Calculated properties

Formula  Method  Ratio of the Eckart tunneling-corrected to the uncorrected rate constant for the highest TS at 100 °C  Ratio of the Eckart tunneling-corrected to the uncorrected rate constant for the highest TS at 200 °C  Ratio of the Eckart tunneling-corrected to the uncorrected rate constant for the highest TS at 300 °C  Ratio of the Eckart tunneling-corrected to the uncorrected rate constant for the highest TS at 400 °C
InCl2 + GeH3Cl abstraction channel of the gas-phase InCl3 + GeH3 reaction  ωB97M-V//ωB97X-D3(BJ)  1  1  1  1